Calculated properties

Task: estimate the GGA-PBEsol result for interstitial C at the asymmetric 70° grain boundary (10 -6 -4 1)/(8 -6 -2 -9) in hcp Ru (site ranked 69 of 94 from the most stable by a learned potential, 0.99 solute atoms per nm²) (remark: not checked against measurements).
Answer: solute energy relative to that at its most favourable site in bulk Ru (negative values indicate a segregation tendency) -0.01 eV